| formula | space group | case | theory | remark | result |
|---|---|---|---|---|---|
| O interstitial at the asymmetric 64° (8 -9 1 12)/(3 2 -5 -18) grain boundary in hcp Ru | - | number 30 of 159 candidate sites, most stable first, ranked by a machine-learned force field, solute areal density 0.8 nm⁻² | RPBE | not checked against measurements | segregation energy relative to the most stable bulk Ru site (negative = bound) -1.71 eV |
| alpha-quartz SiO2 | No. 154 | Sn atom occupying a Si lattice site (Sn_Si), charge -1, spin 1/2, about C1 symmetry, nucleus: Sn with 4 O at 1.98 to 2.07 Å, part of the defect and with the most spin | PBEsol on HSE06 geometries | a lower, rearranged state exists; the isotropic part lacks core polarization | isotropic ¹¹⁹Sn hyperfine coupling constant A_iso -14064 MHz; axial hyperfine parameter b(¹¹⁹Sn) in A∥ = a + 2b -139 MHz |
| reaction Ti(CH3CH(CH3)O)4(g) + Al(CH3CH(CH2)CH3)3(g) → TiAl(s) + 47/16 CH3C(CH2)CH3(g) + 15/4 CH3CH(CH3)OH(g) + 1/4 CH3CHCH2(g) + 1/4 CO(g) | - | - | RPBE//rev-vdW-DF2 | this method missed its lab check, putting depositions too far uphill | E_elec(products) − E_elec(reactants) 4.74 eV; Gibbs free energy of reaction at 200 °C and 1 bar partial pressure of each gas 0.59 eV; Gibbs free energy of reaction at 300 °C and 1 bar partial pressure of each gas -0.21 eV; Gibbs free energy of reaction at 400 °C and 1 bar partial pressure of each gas -1.01 eV |
| monoclinic HfO2 | P21/c | interstitial Mo | DD-RSH-CAM | - | r_min(Mo–O), charge state q = +6 1.81 Å; r_min(Mo–O), charge state q = +5 1.86 Å; r_min(Mo–O), charge state q = +4 1.96 Å; r_min(Mo–O), charge state q = +3 2.03 Å; r_min(Mo–O), charge state q = +2 2.04 Å; r_min(Mo–O), charge state q = +1 2.09 Å |
| free-standing Al2O3(001) (θ parent phase, C2/m, thickness of 6 cation layers) | - | indexed on a 11.8 × 2.9 × 5.6 Å cell, 2×1 cell, with 1 × (O replaced by 2 F) on each face per 34 Å² cell | r2SCAN+rVV10 | not checked against measurements | layer-resolved ECoN averaged over both slab faces, cation layer 1 from the surface 4.8; layer-resolved ECoN averaged over both slab faces, cation layer 2 from the surface 4.9; layer-resolved ECoN averaged over both slab faces, cation layer 3 from the surface 4.9 |
| the gas-phase ion-pair formation e⁻ + NbCl5(CO) → NbCl5⁻ + CO⁺ + e⁻ | - | - | B2GP-PLYP-D3(BJ)//ωB97X-D3(BJ) | not checked against measurements | thermochemical threshold at 0 K 11.33 eV |
| chain-C6(ad) → CCCC(ad) + C2(ad) on the Al–Ir termination of IrAl(110) | - | chain-C6: a chain of bare carbon atoms | rev-vdW-DF2 | not checked against measurements | reaction energy with each species adsorbed separately -0.27 eV |
| natively oxidised molybdenum (modelled by amorphous MoO3 with 4.1 OH per square nanometre) against amorphous SiO2 with 4.1 OH per square nanometre | - | initial uptake of dichlorobis(cyclopentadienyl)hafnium with no inhibitor, P_prec = 10 Pa | transition-state theory on HSE06-D3(BJ)//r2SCAN+rVV10 (no better than guessing on published processes) | r2SCAN+rVV10 missed its lab check on sticking probabilities; first steps on ideal surfaces, not a film's selectivity; one patch of a glass that a learned potential made; the reference surface relaxed to a lower form; the slab has a lower form; this approach missed its lab check on selectivity; uptake on SiO2 may be too low; uptake on oxidised Mo is rough | decimal log of the ratio of uptake rates on oxidized Mo and on SiO2 at 250 °C 2.8; decimal log of the ratio of uptake rates on oxidized Mo and on SiO2 at 350 °C 3.1 |
| amorphous SiBCN network in which 8% of the atoms are hydrogen (simulation cell Si28B24N54C8H10) | - | reaction Si-N + NH3 → Si-NH2 + H-N of one molecule with one Si-N bond, one bond selected for low TS and product energies, r = 1.84 Å, CN(attacked Si) = 4 N, CN(leaving N) = 3 Si, angles to the bond at the leaving atom 108° and 129° | r2SCAN+rVV10 | this method missed its lab check on reaction energies; the glass is a bond-switching model; this glass's gap and easiest reactions may be those of defects | reaction free energy ΔG (T = 25 °C, p = 1 bar for each gas) -1.13 eV; reaction free energy ΔG (T = 400 °C, p = 1 bar for each gas) -0.50 eV; reaction free energy ΔG (T = 900 °C, p = 1 bar for each gas) 0.30 eV |
| isolated system of one neutral magnesium atom and one neutral molybdenum atom | - | CM-frame energies, classical scattering off the repulsive wall of the lowest electronic state found | scalar-relativistic MP2 | not checked against measurements; less sure, as one determinant describes the pair poorly | momentum-transfer cross section at 100 eV 3.68 Å²; momentum-transfer cross section at 300 eV 2.08 Å²; momentum-transfer cross section at 1000 eV 1.00 Å²; momentum-transfer cross section at 3000 eV 0.474 Å² |
| pristine p(2×2)-reconstructed Si(100) with buckled dimers | - | surface Si atom (bonded to 3 Si, and to Cl of the adsorbate; 0.5 Å below the adsorbate-free surface's top heavy atom) beside intact adsorbed SiMe3Cl, θ = 0.85 nm⁻² | PBEsol ΔSCF on r2SCAN+rVV10 geometries | its lab check passed, but had no case like this; at best metastable, as a reacted form is lower | Si 2p3/2 binding energy (referenced to the vacuum level of the adsorbate-free surface, calibrated to one measured line) 105.08 eV; Si 2p3/2 relative binding energy (substrate line set to zero) 0.74 eV |
| amorphous multicomponent oxide with In, Ga and Zn cations in a mole ratio of 2:2:1 | - | Ga atom (bonded to 4 O at 1.81 to 1.88 Å), no defects, quench #5 | r2SCAN with semicore states | such values missed their lab check; a learned potential made the glass | ⁷¹Ga quadrupolar coupling constant C_Q -18.0 MHz |